First-principles data

compound  space group  method  remark  result
Ba2AuSb3  Fmmm  r2SCAN+rVV10  -  calculated band gap in the presence of spin-orbit coupling 0.00 eV
Li₂TiV₂S₆  C2/m  DFT-r2SCAN  -  V/N 17 A^3/atom
Zr₃Ni₁₂Ga  P4/mmm  DFT-r2SCAN  -  D(EF) 0.34 per eV per atom
K₂MoF₅  C2/c  r2SCAN+U  -  V/N 18 A^3/atom
Dy12Mn5C15  P-62m  DFT-r2SCAN  metallic, and in good metals electrons carry most of the heat  K/G 1.57; longitudinal sound velocity vL 5.12 km s⁻¹; transverse sound velocity 3.00 km s⁻¹; Debye velocity 3.33 km s⁻¹; ΘD 402 K; κL,min 1.0 W m-1 K-1
Ca₉O₂F₁₄  P3̄  DFT-r2SCAN  -  V/N 15 A^3/atom
Li2PbCeCl8  P-1  r2SCAN+rVV10  -  mean Bader effective charge QB of Li 0.90 e; mean Bader effective charge QB of Pb 1.36 e; mean Bader effective charge QB of Ce 2.21 e; mean Bader effective charge QB of Cl -0.67 e
ScFeP  P2₁/m  DFT-r2SCAN  -  formation energy -1.1 eV per atom
La₄Au₃Zn  Pmm2  DFT-r2SCAN  metallic, and in good metals electrons carry most of the heat  K/G 4.19; longitudinal sound velocity vL 3.01 km s⁻¹; transverse sound velocity 1.28 km s⁻¹; Debye velocity 1.45 km s⁻¹; ΘD 142 K; κL,min 0.34 W m-1 K-1
CsEuBi  P4/nmm  r2SCAN+rVV10  -  shear modulus G 6.8 GPa; Young's modulus E 17.9 GPa; Poisson's coefficient ν 0.32; density 5.80 g/cm3; bulk modulus 16.3 GPa; universal anisotropic index 1.3
MgAuIn₂  Cmcm  DFT-r2SCAN  -  NN Au–In separation 2.83 Å; NN Mg–Au separation 2.85 Å
KNa₂PrCl₆  R3  DFT-HSE06  4f levels left out  calculated direct band gap 6.50 eV